Simulation summary

When a nanosheet of VWSe4 is calculated with r²SCAN, the avg. NN distance rNN is 2.508 Å, the vertical height h between the lowest and highest atoms is 3.254 Å, the lattice constant a is 3.316 Å, the b is 5.807 Å and the mean bond length between the V site and its 6 nearest neighbours is 2.506 Å.
When a nanosheet of WSnS4 is calculated with PBE, the avg. NN distance rNN is 2.454 Å, the vertical height h between the lowest and highest atoms is 3.140 Å, the lattice constant a is 3.364 Å, the b is 6.401 Å and the mean bond length between the Sn site and its 6 nearest neighbours is 2.710 Å.
When Hf5ZrN6 in P2/m, #10 (+1% [010] uniaxial strain, lateral dimensions fixed) is calculated with r²SCAN, the avg. NN distance rNN is 2.246 Å, the min. N–1NN distance is 2.225 Å and the distance from nitrogen to the furthest atom in its first coordination sphere is 2.322 Å.
When a nanosheet of carbon (+1.2% in-plane uniaxial strain perpendicular to the shortest lattice vector) is calculated with PBEsol, the avg. NN distance rNN is 1.424 Å, the vertical height h between the lowest and highest atoms is 0.000 Å, the min. C–1NN distance is 1.424 Å, the distance from carbon to the furthest atom in its first coordination sphere is 1.435 Å and the in-plane transverse strain is -0.212 %.